DFT results

Crystal, Case, Functional, Partial charge of the reacting W atom at the transition state from Bader analysis [e], Partial charge of the reacting O atom at the transition state from Bader analysis [e], Partial charge of the reacting Mo atom at the transition state from Bader analysis [e], Partial charge of the reacting F atom at the transition state from Bader analysis [e]
clean (110) surface of tungsten, "reaction [C2H3O2]* + MoF6 → F* + [C2H3O2]MoF5* at a full inhibitor layer of acetic acid (bound by AcOH → C2H3O2* + ½ H2; 7.4 per nm²), 1.48 nm² of surface per supercell", r²SCAN+rVV10, 0.16, -1.22, 2.93, -0.69